Compound, Space group, Case, Functional, Remark, Result
molybdenum film growth reaction Mo(PF₃)₆(g) + 18 CH₃CH₂OH(g) → Mo(s) + 18 CH₃CHO(g) + 6 PH₃(g) + 18 HF(g), -, -, ωB97M-V with measured sublimation enthalpies, this method missed its lab check, ΔH_298K for the reaction 24.86 eV
2×1-reconstructed Si(100) with both atoms of each dimer terminated by one H apiece, -, "reaction Si-H* + MoO2Cl2 → Si-Cl* + MoHO2Cl, 1.18 nm² cell", optB88-vdW//r2SCAN+rVV10, r2SCAN+rVV10 missed its lab check on barriers, E_TS relative to the separated reactants 0.46 eV
polar orthorhombic Hf₀.₅Zr₀.₅O₂ (space group Pca2_1) with 3.12% of the cations replaced by Y and 1.56% of the anions replaced by H, -, "stress-free, one quasi-random Zr16Hf15YO63H cell", r2SCAN+rVV10, -, "ε_r^S (static, mean) 22.9; static relative permittivity ε_r along the long axis a at constant strain 19.9; static dielectric constant along b at fixed strain 24.4; ε_cc(0) at fixed strain, c being the polar axis 24.3"
gaseous ReF3, -, name: rhenium trifluoride, CCSD(T)//ωB97X-D3(BJ), not checked against measurements, vertical ionization energy 9.02 eV; adiabatic ionization energy 8.96 eV; vertical electron affinity EA_v 0.98 eV; electron affinity E(optimized neutral) − E(optimized anion) 1.97 eV; vertical detachment energy (VDE) of the anion 2.26 eV
self-trapped holes (a peroxide at charge +2) in amorphous InGaZnO4 of low density (5.24 g/cm³), -, "on atoms within a few Å of an O site at the top of the valence band, originally bonded to Zn at 1.83 Å, Zn at 1.90 Å, In at 2.11 Å, Fermi level at the conduction band minimum, against the perfect film", HISS, "a learned potential made the glass; not checked against measurements, and a related check on crystals missed; one site in one model", formation energy at charge +2 5.18 eV
chlorine-passivated Si₀.₅Ge₀.₅(100)-(2×1) surface with a single Cl on every dimer atom, -, "reaction Ge2H6 → GeH2(GeH3)* + H*, 1.22 nm² cell, gas at 10 Pa", transition-state theory on ωB97M-V//r2SCAN+rVV10, "r2SCAN+rVV10 missed its lab check on sticking probabilities; a lower, reacted state exists; one random arrangement of the alloy; the product can fall back, so it assumes a further step that takes 1 s; with estimated vibrations", "log10 of the site-normalised net rate (s⁻¹) at 150 °C, parallel reactions not considered -19.4; log10 of the site-normalised net rate (s⁻¹) at 250 °C, parallel reactions not considered -15.7; log10 of the site-normalised net rate (s⁻¹) at 350 °C, parallel reactions not considered -13.8; log10 of the site-normalised net rate (s⁻¹) at 450 °C, parallel reactions not considered -13.6"
product complex of the gas-phase reaction Hf(CH3)2Cp2 + SiF(OSiH3)3 → Hf(CH3)Cp2F + Si(CH3)(OSiH3)3, -, singlet; second reactant: a molecular model of a fluoride; surface modeled: silica, PBE0-D3(BJ)//ωB97X-D3(BJ), not checked against measurements, relative enthalpy at 298 K (vs. separated reactants) -108.3 kJ mol⁻¹
gaseous RuBr3, -, name: ruthenium tribromide, ωB97M-V//ωB97X-D3(BJ), not checked against measurements; a ground state's spin is unsure, adiabatic ionization energy 9.30 eV
IrF₆ (solid), -, "molecular crystal, space group Pnma, 4 formula units per primitive cell", rev-vdW-DF2, -, "density ρ 4.980 g/cm3; lattice constant along the shortest cell axis 5.013 angstrom; second largest of the lattice parameters a, b and c 8.624 angstrom; lattice constant along the longest cell axis 9.449 angstrom; lowest non-acoustic phonon frequency at the Gamma point 25 1/cm"
gallium nitride (GaN), "P6₃mc, No. 186", "slip by 1/3[1-100] on the (0001) plane, in the glide set", HSE06 on r2SCAN geometries, not checked against measurements, "unstable stacking-fault energy, relaxed only along the normal 1946 mJ/m²; generalized stacking fault energy (GSFE) at the end of the slip path, relaxed only normal to the fault plane 71.1 mJ/m²"
the reaction SiH2F* → SiHF* + H* on Si-terminated IrSi(011) (axes b < a < c), -, -, optB88-vdW//rev-vdW-DF2, "the same calculation in rev-vdW-DF2 missed its lab check; no saddle, as the path falls straight to the products", E_max(proposed path) − E(adsorbed reactant) 0.31 eV
substitutional Ir on the Al site at the 52.2° Σ75 (3 -4 0)/(2 -11 10) asymmetric grain boundary in CsCl-type IrAl, -, "lowest arrangement found, 5.95 antisite atoms per nm²", LAK + Landauer transport, the same calculation in r2SCAN missed its lab check on pure metals' clean boundaries; includes any change in the boundary's own structure; may not be converged, excess specific resistance relative to the clean boundary -0.1 fΩ m²
N vacancy near the SiO₂/polar-GaN interfaces, -, "5.9 Å into the GaN from interface 2, the N face, (000-1), of GaN against SiO2, total charge +2, reaction: H in the N vacancy → the vacancy + H on a nearby anion", HSE06 + transition-state theory with a kT/h prefactor, one path at one site in one model; not checked against measurements, base-10 logarithm of the zero-point-corrected forward rate in s⁻¹ at 125 °C -15.7; base-10 logarithm of the zero-point-corrected forward rate in s⁻¹ at 400 °C -3.8; log10(k_rev/s⁻¹) with zero-point energy correction at 125 °C -2.5; log10(k_rev/s⁻¹) with zero-point energy correction at 400 °C 4.0
RuCl₄* + Si* → RuCl₃* + SiCl* on Ru(0001), -, -, harmonic transition-state theory on r2SCAN+rVV10//rev-vdW-DF2, "the same calculation in rev-vdW-DF2 missed its lab check on barriers; close to its periodic image, so may depend on the cell's size", "200 °C forward rate constant per site at unit coverages, log10(k/s⁻¹) 1.9; 300 °C forward rate constant per site at unit coverages, log10(k/s⁻¹) 4.0; 400 °C forward rate constant per site at unit coverages, log10(k/s⁻¹) 5.4; log10(k_rev/s⁻¹) at 300 °C, per site at unit coverages 6.2"
an interstitial O2 molecule in amorphous In-Ga-Zn oxide (In:Ga:Zn = 1:3:2), -, "mean over sites beside voids, Fermi level at the conduction band minimum, against O2 gas", HSE06 (relaxed in HSE06), "a learned potential made the glass; not checked against measurements, and a related check on crystals missed; without dispersion", formation energy at charge 0 1.06 eV; formation energy at charge -1 0.25 eV; formation energy at charge -2 -0.43 eV
gas-phase reaction InEt3 + HF → InEt2F + C2H6, -, -, transition-state theory on CCSD(T)//PBE0-D3(BJ), not checked against measurements; the reactants first form a complex; the barrier from the reactants' complex may be much higher, log10 of the pseudo-first-order rate coefficient (s⁻¹) at 200 °C under 100 Pa of the co-reactant 1.9; log10 of the pseudo-first-order rate coefficient (s⁻¹) at 300 °C under 100 Pa of the co-reactant 2.0; log10 of the pseudo-first-order rate coefficient (s⁻¹) at 400 °C under 100 Pa of the co-reactant 2.1
polar orthorhombic (Pca21) HfO2 with Nd on 6.25% of the cation sites and compensating vacancies on 1.56% of the O sites, -, "stress-free, one quasi-random Hf30Nd2O63 cell", r2SCAN+rVV10, not checked against measurements, average high-frequency dielectric constant ε_∞ 4.70
isolated Cr⁰–Ir⁰ atom pair, -, "lowest electronic state found, spin-unrestricted", scalar-relativistic r2SCAN, -, net number of unpaired electrons at 0.7 Å 3; net number of unpaired electrons at 0.8 Å 3; net number of unpaired electrons at 0.9 Å 3; net number of unpaired electrons at 1 Å 3; net number of unpaired electrons at 1.1 Å 3; net number of unpaired electrons at 1.2 Å 3
amorphous 10:1:1 indium-gallium-zinc oxide, -, "O atom (bonded to 4 In; to 3 In without the defect; 2.54 Å from the defect) at an O vacancy holding two H (charge 0; as two H on metals; the missing O was bonded to 3 In and 1 Zn; nearest metals In at 2.1 Å, In at 2.2 Å, Zn at 2.3 Å, In at 3.1 Å and In at 3.2 Å)", DFT-r2SCAN, not checked against measurements; a learned potential made the glass; with the core hole its sign may differ, "initial-state contribution to the O 1s binding energy shift from the average over O atoms in the defect-free film -0.07 eV; O 1s binding energy shift without final-state effects, relative to the same atom in the absence of the defect -0.06 eV"
"free-standing HfO₂ slab (parent phase: tetragonal P42/nmc, orientation: (112), cation layers: 8)", -, "indexed on a 3.6 × 3.6 × 5.2 Å cell, with 3 H2O taken up on each face per 36 Å² cell", PBEsol on r2SCAN+rVV10 geometries, the same calculation in r2SCAN+rVV10 missed its lab check; it may have no barrier to the lower form; only metastable, "surface energy σ (mean of both faces, relative to the crystal and free H2O at 0 K) -0.23 J/m²; reaction energy per H₂O taken up by the bare film (negative if exothermic) -1.462 eV"
surface reaction cyclo[CH(SiI)CHCHCHCH](ads) → Cp(ads) + SiI(ads) on δ-Ni₂Si(100) with Ni termination (b < a < c setting), -, -, optB88-vdW//rev-vdW-DF2, the same calculation in rev-vdW-DF2 missed its lab check, activation energy (E_a) relative to the adsorbed reactant state 0.61 eV
conversion of H₂O₂ and GeH₂(OH)(SiH₃) to H₂O and GeH₂(OOH)(SiH₃) in an aqueous medium, -, "undissociated molecules at 1 mol/L in pure water, no explicit solvent", DLPNO-CCSD(T)/CBS//B3LYP-D4 plus ωB97M-V/SMD solvation, checked against only a few measurements, Gibbs free energy of reaction at 25 °C 3.7 kJ mol⁻¹
"hydroxylated rutile SnO2(110), with 4.7 terminal OH and 4.7 bridging OH per nm²", -, "reaction O-H* + Sn(NMe2)4 → O-Sn(NMe2)3* + HNMe2 (first ligand exchange), 1.29 nm² cell", r2SCAN+rVV10, not checked against measurements; sensitive to the slab's thickness, binding energy before reaction (negative if bound) -1.09 eV
L12 Rh₃Ti, -, "averaged over orientations, single crystal with fully diffuse surfaces", RPBE + a Boltzmann size-effect model, not checked against measurements; its bulk resistivity comes from a calculation that missed its lab check, "295 K resistivity of a square nanowire, 5 nm × 5 nm cross-section 28.5 uOhm cm; 295 K resistivity of a square nanowire, 10 nm × 10 nm cross-section 21.1 uOhm cm; 295 K resistivity of a square nanowire, 20 nm × 20 nm cross-section 17.3 uOhm cm; 295 K resistivity of a square nanowire, 50 nm × 50 nm cross-section 15.1 uOhm cm"
ditantalum silicide (Ta₂Si), "I4/mcm, No. 140", Ta self-interstitial (Taᵢ), DFT-PBEsol, the same calculation in r2SCAN missed its lab check on diffusion in compounds; its lowest form is Ta on Si's site plus Si interstitial, "migration barrier in the basal plane 1.35 eV; E_a for diffusion in the a–b plane, formation energy included, stoichiometric material at 300 °C 8.47 eV; basal-plane migration barrier relative to the lowest metastable state on the path 0.70 eV; activation energy for migration along [001] 1.30 eV; c-axis diffusion activation energy Q, E_f + E_m, stoichiometric composition at 300 °C 8.42 eV; diffusion barrier along [001] with the lowest metastable state along the pathway as the energy zero 0.65 eV"
sublimation In2(CH2SiMe3)4(OSiMe3)2(s) → In2(CH2SiMe3)4(OSiMe3)2(g) (CH2SiMe3 has SMILES C[Si](C)(C)[CH2-]), -, "molecular crystal, space group P-1, 2 formula units per primitive cell", PBE0-D4//rev-vdW-DF2, the same calculation in rev-vdW-DF2 missed its lab check on differences between like compounds, "vibrationless sublimation energy Δ_subE at 0 K 140.9 kJ mol⁻¹; molar enthalpy of sublimation at T = 298 K, taken as the electronic sublimation energy minus 2RT 135.9 kJ mol⁻¹; DFT-D4 dispersion term in the electronic sublimation energy 169.0 kJ mol⁻¹"
reaction 3 AlH3(N(CH3)3)(g) + Ni(CH2CHCH2)2(g) → NiAl3(s) + 3 N(CH3)3(g) + 2 CH3CHCH2(g) + 7/2 H2(g), -, -, ωB97M-V with measured sublimation enthalpies and rev-vdW-DF2's formation energy of the solid, this method missed its lab check, ΔH_298K for the reaction -3.42 eV
"initially bare Cu(110), after adsorbing 2.8 Cl per nm²", -, "reaction Cl(g) → Cl(surface), 0.72 nm² cell", r2SCAN+rVV10, this method missed its lab check, ΔE_r averaged over coverage from 0 to this value -3.87 eV
cubic zinc selenide, -, Sb replacing Zn (SbZn), r2SCAN with HSE06 band edges, the host's gap may be too narrow, charge-state transition level (+/2+) referenced to the VBM 0.34 eV; charge-state transition level (+/2+) under the CBM 2.08 eV; charge-state transition level (0/+) referenced to the VBM 1.82 eV; charge-state transition level (0/+) under the CBM 0.60 eV
zinc-blende gallium phosphide, -, "B replacing P (BP), charge -2, no free-carrier scattering, 1e20 defects/cm³", PBEsol (partly with r2SCAN force constants) + T-matrix and Boltzmann transport, the same calculation in r2SCAN missed its lab check on dopants that give free carriers, average mass-only phonon-defect scattering rate at 0.5 THz 0.00091 ns⁻¹; average mass-only phonon-defect scattering rate at 1 THz 0.015 ns⁻¹; average mass-only phonon-defect scattering rate at 1.5 THz 0.089 ns⁻¹; average mass-only phonon-defect scattering rate at 2 THz 0.38 ns⁻¹; average mass-only phonon-defect scattering rate at 3 THz 3.7 ns⁻¹
C₂H₆(ads) → 2 CH₃(ads) on CoAl(110) with Al/Co termination, -, -, optB88-vdW//rev-vdW-DF2, "the same calculation in rev-vdW-DF2 missed its lab check; only an estimate, as no saddle converged", activation energy (E_a) relative to the adsorbed reactant state 2.54 eV; transition-state energy relative to the gas-phase reactant 2.27 eV
"clean (010) face of orthorhombic NiSi (Pnma, shortest axis b)", -, "intact adsorbed aniline, coverage 0.89 per nm²", r2SCAN on r2SCAN+rVV10 geometries, "the thin slab distorts; the surface is metastable, as it has a lower form", work function (WF) of the surface with the adsorbed species 3.65 eV